Computed values

With HSE06+D3, we obtain for orthorhombic AsP (Cmc2₁) (temperature: 300) a maximum directional lattice thermal conductivity κ_lat at room temperature (BTE with HSE06 force constants) of 37.46 W/m·K, a κ_L,avg (300 K, isotopically pure, BTE, HSE06) of 19.01 W/m·K, a four-phonon scattering fraction for heat-carrying phonons at room temperature (BTE, HSE06) of 11.0 %, a phonon mean free path at 50% cumulative lattice thermal conductivity at room temperature (BTE, HSE06) of 50.0 nm, a 300 K lattice thermal conductivity (LTC) along a from the Peierls–Boltzmann equation using HSE06 of 37.46 W/m·K and a lattice thermal conductivity along the b axis at room temperature from the Boltzmann transport equation with HSE06 of 4.60 W/m·K.
Calculations on LuTe2S (Cmcm) with r²SCAN+rVV10 yield a formation energy per atom of -1.14 eV per atom.
Calculations on Y2Si7O2 (R-3m) with PBEsol yield a computed energy band gap of 0.38 eV.
Calculations on spinel MgRh₂O₄ with r²SCAN yield a formation energy per atom of -1.50 eV per atom.